Task: estimate the r²SCAN result for the hexagonal titanium monosulfide(11-20) surface in No. 187 (11.3 Å thick film) (remark: doubtful: it includes the strain energy of another functional's geometry).
Answer: γ_surf 1.83 J m-2

Task: estimate the GGA-PBEsol result for S on the N site (S(N)) (site 2 of 8) in monoclinic Ge5SiN8 in No. 6 (1-in-16 replacement).
Answer: a-axis length 8.153 Å, lattice constant b 3.095 Å, length of lattice vector c 8.134 Å, average nearest-neighbor distance at the 3-coordinate dopant site 2.239 Å and relative change in volume per atom 5.395 %

Q: What does r²SCAN give for Nb on the Ti site (Nb(Ti)) (next to 6 C) in rhombohedral Zr2Ti2C3N in No. 160 (doped with 12.5% niobium)?
A: The a-axis length is 3.201 Å, the length of lattice vector c is 31.15 Å, the average nearest-neighbor distance at the 6-coordinate dopant site is 2.240 Å and the relative change in volume per atom is 0.522 %.

Q: What does LDA give for the tetragonal thallium gallium telluride(101) surface in No. 140 (10.5 Å thick film) (remark: doubtful: it includes the strain energy of another functional's geometry)?
A: The γ_surf is 0.45 J m-2.

Q: What does LDA give for tetragonal MgZnF4 in No. 109?
A: The computed bandgap energy is 4.55 eV.

Q: What does GGA-PBEsol give for a (001) slab of WMo2 (~13 Å slab cut parallel to the {110} planes of the cubic parent structure)?
A: The computed bandgap energy is 0.00 eV.

Task: estimate the SevenNet-0+D3(BJ) (machine-learned potential) result for AgCuGa2O4 in P-6m2.
Answer: cell volume per atom 11.7 A^3/atom

Q: What does LDA give for In2Ga3AlAsP5 in P1?
A: The ΔH_f is -0.36 eV atom⁻¹.

Q: What does HSE06@PBE give for C on the N site (C(N)) (site 2 of 4) in monoclinic Si2GeN4 in No. 11 (1-in-16 replacement)?
A: The computed maximum bandgap in the neighbourhood of the Fermi energy is 2.632 eV, the computed HOMO-LUMO gap is 1.965 eV, the net μ_spin per cell is 1 μ_B and the max. atomic spin moment m_s is 0.225 μ_B.

Q: What does HSE give for the (010) surface of Sc2InN3 in Immm (6.9 Å film)?
A: The computed direct gap E_g,dir is 2.581 eV.

Task: estimate the GGA-PBEsol result for monoclinic Li3Al2GaO6 in No. 12.
Answer: cell volume per atom 8.3 A^3/atom

Q: What does GGA-PBE give for the (111) surface of Ni in Fm-3m (7.9 Å film)?
A: The net magnetic moment μ is 0.65 μB per atom.

Q: What does PBE+D3(BJ) give for a nanosheet of 4H-tin diselenide in No. 186 (number of layers: 1)?
A: The mean distance to the closest neighbouring atom is 2.724 Å, the geometric thickness (center to center of the outermost atoms) is 3.198 Å and the a-axis length is 3.819 Å.

Experimentally, Pd (fcc, Fm-3m) has a mean surface energy of 2.1 J/m².
Q: What does GGA-PBEsol give for the palladium(111) surface (13.4 Å thick film)?
A: The γ_surf is 1.68 J m-2.

Task: estimate the GGA-PBEsol result for the orthorhombic TiNbSi4(110) surface in No. 22 (4.1 Å thick film).
Answer: mean distance to the closest neighbouring atom 2.489 Å, film thickness t from the outermost nuclear positions 2.277 Å and shortest interatomic distance 2.447 Å

Q: What does GGA-PBEsol give for the orthorhombic NiRhCuAl(110) surface in No. 25 (4.3 Å thick film)?
A: The vacuum work function is 4.97 eV.